Simulation summary

Compound	System	Functional	Remark	Result
F on O's site in amorphous In-Ga-Zn oxide (In:Ga:Zn = 2:3:1)	at an O site originally bonded to Ga at 1.95 Å, Ga at 2.12 Å, In at 2.13 Å, In at 2.30 Å	DD-PBE0	a learned potential made the glass; not checked against measurements; one site in one model	incorporation energy of ½F2 into the O vacancy (initial charge 0, final charge +1, Fermi energy at the CBM, negative if exothermic) -4.22 eV; incorporation energy of ½F2 into the O vacancy (initial charge +2, final charge +1, Fermi energy at the CBM, negative if exothermic) -5.41 eV
the gas-phase protolysis TiF4 + H2O2 → Ti(OOH)F3 + HF	-	ωB97X-D3(BJ)	-	ΔS‡(298 K, 1 bar) relative to separated reactants on the singlet surface -160.1 J/(mol K); zero-point energy correction to the activation enthalpy from separated reactants (singlet pathway) -1.1 kJ/mol